tetragonal Rh<sub>2</sub>InSi (P4/mmm, tetragonal) (on the lattice of MgRh2Si) was studied in rSCAN, where its average DOS within approximately ±0.2 eV of the Fermi level equals 0.533 states/eV per atom and its average Fermi velocity equals 3.985 10⁵ m/s.
Within DFT-PBEsol, Sr2Zn (I4/mmm) (remark: doubtful) is found to have an average DOS within approximately ±0.2 eV of the Fermi level of 0.818 states/eV per atom and an average Fermi velocity of 4.171 10⁵ m/s.